Computed values

Al-doped Rh(110) (one substitutional dopant, site 4.0 Å below the surface) / RPBE on rescaled rev-vdW-DF2 geometries (remark: the same calculation in rev-vdW-DF2 missed its lab check on pure metals) / substitution energy E<sub>sub</sub> (Al on the Rh site, elemental solid reference states) -1.94 eV
P21/c monoclinic HfO<sub>2</sub> with 6.25% Gd and 6.25% Sc cation-site substitution and 3.12% compensating O-site vacancies, stress-free, one quasi-random Hf28Gd2Sc2O62 cell / HSE06 (remark: not checked against measurements; 4f levels left out) / computed VBM–CBM gap (counting any defect levels) 5.49 eV
CaPd<sub>5</sub> (P6/mmm, no. 191), r2SCAN structure / r²SCAN + SOC + Boltzmann transport with a constant mean free path (remark: the same calculation in r2SCAN missed its lab check; the mean Hall coefficient's sign depends on the scattering that is assumed) / ordinary Hall coefficient R<sub>0</sub> at 295 K in a weak field parallel to a (negative for electron-like carriers) -0.040 ×10⁻¹⁰ m³/C / ordinary part of the weak-field Hall coefficient at 295 K for H//c (R<sub>H</sub> < 0 if electron-like) 1.20 ×10⁻¹⁰ m³/C / direction-averaged initial slope dρ_H/dB of the ordinary Hall resistivity at 295 K (negative if electron-like) 0.373 ×10⁻¹⁰ m³/C
Si(100)-(2×1):Cl with one Cl on each dimer atom, etch step (*Si)2(*SiCl)Si• + F2(g) → (*Si)2(*SiCl)SiF + F(g) (the dangling bond taking F from F2), 1.18 nm² cell / HSE06-D3(BJ)//r²SCAN+rVV10 (remark: not checked against measurements; its electronic state is in doubt; other bonds change too) / energy change from the separated reactants to the products as adsorbed, desorption not included -7.41 eV / E<sub>des</sub> of the gaseous product 3.32 eV
reaction SiN(C(CH3)(NCH3))(CH3)* → Me-amd* + Si* on Co/Si-terminated CoSi(100), Me-amd: N,N'-dimethylacetamidinate / harmonic transition-state theory on optB88-vdW//rev-vdW-DF2 (remark: the same calculation in rev-vdW-DF2 missed its lab check on barriers; no saddle, as the path falls straight to the products) / log10(k<sub>1</sub>/s⁻¹), forward step, T = 200 °C 12.3 / log10(k<sub>1</sub>/s⁻¹), forward step, T = 300 °C 12.5 / log10(k<sub>1</sub>/s⁻¹), forward step, T = 400 °C 12.6 / log10(k<sub>rev</sub>/s⁻¹) at 300 °C, per site at unit coverages 6.9
rhombohedral barium metatitanate, gallium incorporated on the titanium sublattice (Ga<sub>Ti</sub>), with the pure elements as reservoirs / rev-vdW-DF2 with HSE06 band edges (remark: not checked against measurements) / defect formation energy with E<sub>F</sub> halfway between the VBM and CBM 4.91 eV / lowest-formation-energy charge state at midgap -1 e
the reaction WO2Br2* → WOBr2* + O* on W(110) / harmonic transition-state theory on RPBE//rev-vdW-DF2 (remark: the barrier may be far too high, as the path may not begin at the reactant's lowest pose; no saddle, as the path falls straight to the products; further bonds break past the saddle) / log10(k<sub>rev</sub>/s⁻¹) at 300 °C, per site at unit coverages 6.6 / log10 of the reaction probability per incident gas molecule at 300 °C 0.0
the gas-phase dissociation Si(NC4H8) → Si + NC4H8, ligand: pyrrolidino / B2GP-PLYP-D3(BJ)//ωB97X-D3(BJ) (remark: not checked against measurements) / bond dissociation energy D_0 3.89 eV
Nb<sub>2</sub>B<sub>3</sub> (Cmcm, no. 63) / r²SCAN + Boltzmann transport (remark: this method missed its lab check) / electron-phonon resistivity at 673 K along [100] 32.7 uOhm cm / phonon-limited electrical resistivity along b at 673 K 45.6 uOhm cm / electron-phonon resistivity at 673 K along [001] 24.6 uOhm cm / orientationally averaged phonon-limited resistivity at 673 K 32.2 uOhm cm
bare Cu(111), one impact of a neutral 25 eV O atom, incident along the normal, aimed at a point 0.1 Å from the highest Cu atom, on a line that passes 0.10 Å from Cu at the top and 1.36 Å from Cu 2.1 Å below the top, slab at 0 K, depths below the host's highest atom, negative above it / r²SCAN molecular dynamics (remark: one trajectory, not a mean) / projectile KE after 0.5 fs 24.65 eV / projectile KE after 4.1 fs 26.26 eV / projectile KE after 7.6 fs 27.59 eV / projectile KE after 12.2 fs 0.77 eV / projectile KE after 13.5 fs 3.23 eV / projectile KE after 19.1 fs 11.00 eV
RhCp(CO)2 adsorbed on Si-terminated MnP-type RhSi(011) (axes b < a < c) / detailed balance with unit sticking on r²SCAN+rVV10//rev-vdW-DF2 (remark: the same calculation in rev-vdW-DF2 missed its lab check on binding energies; some starts fell apart, so it may be short-lived) / log10(k<sub>des</sub>/s⁻¹) at 200 °C -4.7 / log10(k<sub>des</sub>/s⁻¹) at 300 °C -0.7 / log10(k<sub>des</sub>/s⁻¹) at 400 °C 2.1
wurtzite Al<sub>0.75</sub>Sc<sub>0.25</sub>N co-doped with Ca (2.08% of cation sites) and Si (2.08% of cation sites), stress-free, one quasi-random Al34Sc12SiCaN48 cell, single domain / HSE06 (remark: not checked against measurements) / piezoelectric coefficient e<sub>33</sub> 2.16 C/m2 / piezoelectric coefficient e<sub>31</sub> -0.68 C/m2 / piezoelectric coefficient e<sub>15</sub> -0.30 C/m2 / e<sub>31</sub>,f -1.78 C/m2
ligand dissociation step Al(C<sub>2</sub>H<sub>5</sub>)<sub>2</sub>(acac)(ad) → Al(C<sub>2</sub>H<sub>5</sub>)<sub>2</sub>(ad) + acac(ad) on the Al/Rh-terminated (110) face of RhAl, acac: acetylacetonate / rev-vdW-DF2 (remark: this method puts whole depositions too far uphill) / ΔE<sub>rxn</sub> (species adsorbed separately) 0.69 eV
reaction Zn(C2H5)(acac)* → Zn(acac)* + C2H5* on Ni(111), acac: acetylacetonate / r²SCAN+rVV10//rev-vdW-DF2 (remark: the same calculation in rev-vdW-DF2 missed its lab check; no saddle, as the path falls straight to the products) / barrier along the proposed path, relative to the adsorbed reactant 0.42 eV / E<sub>max</sub>(proposed path) − E(gas-phase reactant) -2.05 eV
rutile tin(IV) oxide (P4<sub>2</sub>/mnm, no. 136), carbon incorporated on the oxygen sublattice (C<sub>O</sub>), charge -1, spin 1/2, about C2v symmetry, nucleus: O with 3 Sn at 2.04 to 2.11 Å, 3.0 Å from the atom with the most spin, mean of 4 alike / HSE06 / ¹⁷O principal hyperfine coupling constant (smallest in magnitude) 0.15 MHz / ¹⁷O principal hyperfine coupling constant (middle by magnitude) -0.21 MHz / principal component of A(¹⁷O) with the largest absolute value -4.46 MHz / core-polarization contribution to the ¹⁷O isotropic hyperfine coupling constant 0.79 MHz
gas-phase ion-pair formation e⁻ + Mo(NtBu)Cl → Mo(NtBu)⁺ + Cl⁻ + e⁻ / PBE0-D3(BJ)//ωB97X-D3(BJ) (remark: not checked against measurements) / thermodynamic threshold energy at 0 K 7.40 eV